Computed values

Formula	System	Method	Remark	Result
a free-standing (-111) film of 6 cation layers cut from monoclinic (P21/c) HfO2	bare, doped with 1 Ca for Hf and 1 O vacancy per 44 Å² cell, dopants in the second cation layer	one-shot HSE06 on r2SCAN+rVV10 orbitals and geometries	not checked against measurements	solution energy (taking up rock-salt CaO and giving off monoclinic HfO2) 1.184 eV per Ca
freestanding MgO thin film with (100) surfaces and 7 cation layers derived from the Fm-3m rocksalt structure	3×3 cell, bare, doped with 1 Ca for Mg per 79 Å² cell, dopants in the outermost cation layer	PBEsol on r2SCAN+rVV10 geometries	not checked against measurements	solution energy (taking up rock-salt CaO and giving off rock-salt MgO) 0.041 eV per Ca; change on doping in the vacuum-level step (face near the dopants minus far face) -0.38 eV